Calculated properties

crystal  theory  remark  activation energy from the adsorbed reactant [eV]
the reaction CH2CCHCH* → CH2CCHC* + H* on Ir(111)  r²SCAN+rVV10//rev-vdW-DF2  the same calculation in rev-vdW-DF2 missed its lab check  0.45
dissociation of adsorbed cyclo[C(CH(CH2)(CH3))CHCC(CH3)(O)CHCH] into cyclo[C(CH(CH2)2)CHCC(CH3)(O)CHCH]* and H* on Ru(10-15)  r²SCAN+rVV10//rev-vdW-DF2  the same calculation in rev-vdW-DF2 missed its lab check  0.77